Calculated properties

formula & symmetry & method & total magnetic moment per atom [μ_B/atom] \\
\hline
YZr2Ir3 & P4/mmm & r²SCAN & 0.0 \\